Simulation summary

compound	symmetry	system	method	remark	result
hexagonal GaN	-	substitutional arsenic impurity at the gallium site, charge +1, spin 1/2, about C3v symmetry, nucleus: Ga with 4 N at 1.93 to 1.99 Å, 5.17 Å from the atom with the most spin, mean of 3 alike	r2SCAN on HSE06 geometries	this charge is never the stable one; the isotropic part lacks core polarization; in a test radical the isotropic part was over 25% off the all-electron value	Fermi contact term for ⁶⁹Ga 35.8 MHz; dipolar hyperfine coupling T(⁶⁹Ga) (A∥ = A_iso + 2T) 3.67 MHz
a-HfO₂ with an OH site density of 6.7 sites/nm²	-	reaction O-H* + HfCp2Cl2 → O-Hf(C5H5)Cl2* + CpH (HfCp2Cl2 = dichlorobis(cyclopentadienyl)hafnium) at a full inhibitor layer of aniline (bound by aniline + OH* → C6H6N* + H2O; 4.2 per nm²), less one molecule per cell,, 1.19 nm² periodic slab, gas held at 10 Pa	transition-state theory on r2SCAN+rVV10	not checked against measurements; from a constrained structure, not a true saddle; one patch of a glass that a learned potential made; with estimated vibrations	log10 of the pre-exponential factor for the reaction from the adsorbed state in s⁻¹ at 250 °C 11.6; log10[k(250 °C)/s⁻¹] for the adsorbed precursor state reacting -11.8
reaction TaF(NH₂)(g) + e⁻ → TaF⁺(g) + NH₂(g) + 2e⁻	-	-	B2GP-PLYP-D3(BJ)//ωB97X-D3(BJ)	not checked against measurements; a ground state's spin is unsure; spin-contaminated	thermodynamic threshold (T = 0 K) 12.14 eV
diamond-cubic Ge	Fd-3m	interstitial F next to interstitial O, at the measured lattice, charge +1, atom: Ge with 1 O at 1.78 Å, 1 F at 1.88 Å and 2 Ge at 2.41 Å, 1.8 Å from the defect	r2SCAN ΔSCF	such values missed their lab check; one k-point can split like atoms by about 0.3 eV	initial-state Ge 2p binding-energy shift with respect to the pristine crystal 0.83 eV; ΔEB(Ge 2p) due to final-state effects (vs. the pristine host) 0.48 eV
amorphous InGaZnO4	-	O atom (bonded to 2 In, 1 Ga and 1 Zn; 3.33 Å from the defect) at an O vacancy (charge +2; the missing O was bonded to 3 In and 1 Ga; nearest metals In at 2.2 Å, Ga at 2.4 Å, In at 2.4 Å, In at 2.6 Å and Ga at 3.4 Å)	HSE06 on r2SCAN geometries	such values missed their lab check; a learned potential made the glass	oxygen-17 quadrupolar coupling C_Q -1.80 MHz
amorphous In-Ga-Zn oxide (In:Ga:Zn = 10:1:1)	-	Ga atom (bonded to 4 O at 1.82 to 1.89 Å), defect-free, quenched sample 1	r²SCAN	such values missed their lab check; a learned potential made the glass	⁷¹Ga QCC (C_Q) -20.7 MHz; asymmetry ηQ of the quadrupole coupling tensor 0.15
cubic RhSi	P2₁3, #198	isolated [111] wire in vacuum, 0.64 nm in diameter,, 20 atoms/cell, cell formula Rh₁₀Si₁₀, 300 K, I ∥ wire axis	PBEsol on rescaled r2SCAN geometries	not checked against measurements	ballistic quantum conductance at ΔEF = -0.2 eV 3.05 G₀; ballistic quantum conductance at ΔEF = -0.1 eV 1.72 G₀; ballistic quantum conductance at ΔEF = +0.1 eV 1.38 G₀; ballistic quantum conductance at ΔEF = +0.2 eV 0.434 G₀
bare TiN(100)	-	reaction MoO2Br2 → MoO2Br* + Br* at a full inhibitor layer of butanethiol (bound by BuSH → C4H9S* + ½ H2; 5.6 per nm²), 1.78 nm² cell, gas at 10 Pa	transition-state theory on optB88-vdW//r2SCAN+rVV10	not checked against measurements; from a constrained structure, not a true saddle; other bonds change too; the inhibitors move aside, over an unknown barrier; the product can fall back, so it assumes a further step that takes 1 s; the reference layer relaxed to a lower form; the top may be a constrained point on the way into the layer; with estimated vibrations	lg(r_net / s⁻¹) per site, competing pathways excluded, T = 250 °C -10.3; lg(r_net / s⁻¹) per site, competing pathways excluded, T = 400 °C -8.2; lg(r_net / s⁻¹) per site, competing pathways excluded, T = 550 °C -8.4
cubic W	Im-3m, #229	freestanding 0.67 nm (110) film, slab of 3 atomic layers, ordered N adlayer (7 atoms/nm²) on the top surface, 300 K, transport along [1-1-1]	PBEsol on rescaled r2SCAN geometries	not checked against measurements	width-normalised Sharvin conductance GSh/W 8.25 G₀/nm; ballistic conductance per unit area 0.955 ×10¹⁵ S/m²; ballistic conductance per unit area normalised by its bulk value 1.00; relative conductivity σ/σ_bulk (constant-τ approximation, same τ for both) 0.628; ballistic conductance normalised by that of the bare film for the same transport direction 0.642
an O vacancy near the interface of La-doped HfO2/SiO2 on Si(001)	-	4.8 Å into the amorphous HfO2 from interface 2, the first interface of SiO2 with HfO2, total charge +1, reaction: H in the O vacancy → the vacancy + H on a nearby anion	r2SCAN + transition-state theory with a kT/h prefactor	one path at one site in one model; not checked against measurements	decadic logarithm of the forward rate constant in 1/s, corrected for zero-point energy, at 125 °C -20.5; decadic logarithm of the forward rate constant in 1/s, corrected for zero-point energy, at 400 °C -6.6
W substituting for Al at the Σ5 (310)[001] symmetric tilt grain boundary in L12 Al3Sc	-	substituting for Al 1.9 Å from the boundary plane, one solute atom per 1.06 nm²	r²SCAN	not checked against measurements	ΔE_seg from a substitutional site in bulk Al₃Sc (negative = attractive) -0.42 eV
Rh(CH₂CHCH₂)* + O* → Rh(CH₂CHCH)* + OH* on Rh(211)	-	-	rev-vdW-DF2	-	length of the breaking C-H bond in the transition state 1.40 Å; length of the forming H-O bond in the transition state 1.25 Å; ν_imag of the transition state (magnitude, slab frozen) 1541 cm-1; net Bader charge of the adsorbate at the transition state -0.62 e; zero-point energy contribution to the forward activation barrier -0.13 eV
post-reaction complex of the ligand exchange MoO₂I₂ + Si₂H₆ → MoH(O)₂I + SiH₃SiH₂I in the gas phase	-	singlet state	r2SCAN-D4//ωB97X-D3(BJ)	not checked against measurements	relative enthalpy ΔH at 298 K (isolated reactants taken as zero) 56.7 kJ mol⁻¹
w-AlN:Y with Y at 16.7% of cation sites	-	(0001) film, in-plane biaxial strain +1%, a single quasi-random Al₄₀Y₈N₄₈ configuration	LDA	the same calculation in r2SCAN+rVV10 missed its lab check	electromechanical coupling factor kt² 14.6 %
interstitial O at the metastable form of the coincidence interface of Si-terminated NiSi2(111) with N-terminated TiN(111)	-	1 solute per 0.88 nm², 7:12 surface unit cell match, twist angle 10.9°, TiN strain -2.8% and -2.8%	r²SCAN	not checked against measurements; an idealized interface, with no sites tried inside the TiN; the clean interface may be only metastable; a lower, rearranged form isn't counted; the fracture surfaces are metastable; a lower, rearranged form on a fracture surface isn't counted; the conductor would break within itself first	interstitial-solute segregation energy to the TiN fracture surface from bulk NiSi₂ (negative for favorable segregation) 0.57 eV
the reaction Mo(cyclo[CCHCHCHCHCH])* → Mo* + cyclo[CCHCHCHCHCH]* on Mo(110)	-	-	optB88-vdW//rev-vdW-DF2	the same calculation in rev-vdW-DF2 missed its lab check; the top lies below the separated reactants or products	Ea from the adsorbed reactant 0.51 eV
germanium-doped ZrO₂, antipolar orthorhombic phase (Pbca), dopant concentration 6.25% of cation sites	-	in-plane cell vectors of the polar phase's (111) plane scaled by +2% biaxial strain, own orientation of lowest energy, one special quasi-random Zr₃₀Ge₂O₆₄ cell	r²SCAN	not checked against measurements; the polar phase is strongly distorted	ΔE relative to the polar Pca2_1 film 52.1 meV per formula unit
(CH₃)₃CN_ads → CH₃C(CH₂)(CH₃)N_ads + H_ads on silicon-terminated tetragonal MoSi₂(112)	-	-	harmonic transition-state theory on r2SCAN+rVV10//rev-vdW-DF2	the same calculation in rev-vdW-DF2 missed its lab check on barriers; the surface itself rearranges	log10 of the site-normalized backward rate constant in s⁻¹ at unit coverages, 300 °C -6.5
third transition state in the aqueous cleavage of the Si-Si bond of SiH2(OH)-Si(SiH3)(GeH3)2 (a cluster model of SiGe) by HF	-	3 further explicit waters, etchant at 1 mol/L, associative path; at this point: H transfer	B3LYP-D4/C-PCM	-	d(Si–Si) for the bond to the leaving group 4.802 Å; absolute value of the imaginary frequency 662 cm-1
amorphous Si₃N₄ surface with 4.3 NH₂ nm⁻² and 4.3 NH nm⁻²	-	reaction N-H* + Ru(dmpd)2 → N-Ru(dmpd)* + Hdmpd (Ru(dmpd)2 = bis(2,4-dimethylpentadienyl)ruthenium), 1.16 nm² periodic slab, gas held at 10 Pa	transition-state theory on optB88-vdW//r2SCAN+rVV10	not checked against measurements; its edge-sharing tetrahedra may be unusually reactive; one patch of a glass that a learned potential made; the slab has a lower form	activation energy from the local Arrhenius slope for gaseous product desorption at 250 °C 1.38 eV; log10(k_des/s⁻¹) of the gaseous product at 250 °C 7.0
a-InGaZnO (In:Ga:Zn = 2:1:3)	-	O atom (bonded to 1 In and 3 Zn; 2.68 Å from the defect) at interstitial H (charge -1; as a hydroxyl; nearest metals Zn at 2.4 Å, Zn at 2.6 Å, In at 2.7 Å, In at 2.7 Å and Zn at 2.8 Å)	r²SCAN	not checked against measurements; a learned potential made the glass; it may ionize in a larger cell; metals trap two of the electrons, and in HSE06 such forms are almost never as stable as charge +1; includes a lasting rearrangement of the glass; without the cell's charged background, about 0.2 eV higher per unit of positive charge; with the core hole its sign may differ	ΔEB(O 1s, initial state) with respect to the pristine-film O average -0.10 eV; ΔEB(O 1s, initial state) with respect to the same site in the defect-free cell -0.16 eV
gas-phase reaction SiH3Br → SiHBr + H2	-	-	RPBE//PBE0-D3(BJ)	the same calculation in ωB97M-V missed its lab check on main-group barriers	single-step activation enthalpy at 298 K 224.8 kJ mol⁻¹
pristine Ru(0001)	-	(cyclopentadienyl)tris(dimethylamido)hafnium adsorbed on a full inhibitor layer of trichloro(propyl)silane (bound by Si(nPr)Cl3 → SiC3H7Cl* + 2 Cl*; 1.3 per nm²), supercell area of 1.57 nm²	r2SCAN+rVV10	not checked against measurements	molecular adsorption energy (negative if bound) -2.67 eV
gas-phase reaction Co(MeCp)2 + H2 → Co(MeCp)H + MeCpH	-	-	ωB97M(2)//PBE0-D3(BJ)	not checked against measurements; the saddle lies below the separated products; a ground state's spin is unsure; the products need a change of spin; oxidative addition wasn't searched	enthalpy of activation, ΔH‡, at T = 298 K for a single step, with separated reactants as the zero of enthalpy 170.4 kJ mol⁻¹